First-principles data

compound & symmetry & case & theory & remark & result \\
\hline
solid W(C5Me5)(C4H6)(NO) (C4H6 has SMILES C=CC=C) & - & molecular crystal, space group P21/c, 4 formula units per primitive cell, hypothetical packing copied from the Mo analogue & rev-vdW-DF2 & this method missed its lab check on differences between like compounds; this functional's sublimation energies depend on the pseudopotentials & sublimation energy at 0 K without ZPE 117.9 kJ mol⁻¹; enthalpy of sublimation at 298 K, estimated as the static sublimation energy minus 2RT 112.9 kJ mol⁻¹; crystal dissociation energy into unrelaxed monomers 122.7 kJ mol⁻¹; intramolecular energy change on going from the crystal conformation to the relaxed gas-phase conformation -4.9 kJ mol⁻¹ \\
Be-doped tetragonal (P42/nmc) Hf0.5Zr0.5O2 with Be on 3.12% of cation sites and compensating vacancies on 1.56% of O sites & - & clamped to the polar phase's (111) plane at -2% biaxial strain, in its own lowest orientation, one quasi-random Zr16Hf15BeO63 cell & GGA-PBEsol & not checked against measurements; the tetragonal cell is distorted, and is tetragonal only on average & shortest lattice parameter of the pseudocubic cell 5.067 Å; pseudocubic lattice parameter b_pc, with a_pc ≤ b_pc ≤ c_pc 5.079 Å; maximum pseudocubic lattice parameter 5.187 Å \\
O + Mo system (two neutral atoms in free space) & - & lowest electronic state found, spin-unrestricted & scalar-relativistic PBE0 & unlike r2SCAN's & number of unpaired electrons (n_α − n_β) at r = 0.15 Å 0.00; number of unpaired electrons (n_α − n_β) at r = 1.5 Å 2 \\
oxygen vacancy in amorphous In–Ga–O (In:Ga = 3:1) & - & 180-atom sample no. 8 & DD-PBE0 & a learned potential made the glass; not checked against measurements; corrected for the glass's own relaxation & +2/0 transition level depth below the conduction band edge, from the global-minimum site of each charge state -0.29 eV \\
step RuF5* + H* → RuF4* + HF* on the Ru/Si-terminated (110) facet of RuSi in the CsCl structure & - & - & rev-vdW-DF2 & this method puts whole depositions too far uphill & ΔE of reaction with adsorbates at infinite separation 0.10 eV \\
the reaction CHNH2* → CNH2* + H* on Si-terminated HfSi(210) (axes b < c < a) & - & - & r²SCAN+rVV10//rev-vdW-DF2 & not checked against measurements & ΔE of reaction with adsorbates at infinite separation 0.48 eV \\
SiF2N(CH3)2 on Ni-terminated δ-Ni2Si(100), axes b < a < c & - & - & rev-vdW-DF2 & - & sum of net atomic Bader charges over the adsorbate 0.08 e; ΔΦ upon adsorption (1 adsorbate per 1.05 nm²) -0.24 eV; top harmonic vibrational frequency of the adsorbed species 3002 cm^-1 \\
hexagonal silicon carbide & P63mc, no. 186 & 4H polytype, in uniaxial strain normal to (0001), lateral lattice held & r²SCAN & - & longitudinal elastic constant C_L in the small-strain limit 578 GPa \\